{"compound": "AlCa3Sb3", "space_group": "Pnma", "system": "(100)-oriented surface", "method": "the study of adsorption in HSE06+D4 (starting from r2SCAN's structures)", "adsorption energy of CO by HSE06+D4 [eV]": -0.48}
{"compound": "Mg3TeO6", "space_group": "R-3", "method": "r2SCAN+rVV10", "density [g/cm³]": 4.53, "energy above competing phases [meV/atom]": -47, "cohesive energy [eV/atom]": 4.90, "observed": "density = 4.45 g/cm³ (single crystal, X-ray density, X-ray diffraction)"}
{"compound": "Pd3S2", "space_group": "R32", "method": "r2SCAN+rVV10", "remark": "with most of the surface rearranged", "elongation of the equilibrium shape": 1.03, "flatness of the equilibrium shape": 1, "share of the equilibrium shape on its main form of face [%]": 49, "mean surface energy of the equilibrium shape [J/m²]": 0.82, "formation energy of a 5 nm particle [eV per atom]": -0.163, "sphericity of the equilibrium shape": 0.95}
{"compound": "Mg3Cr8SbF48", "space_group": "P-1", "method": "r2SCAN+U+rVV10", "volume [Å³/atom]": 12.0}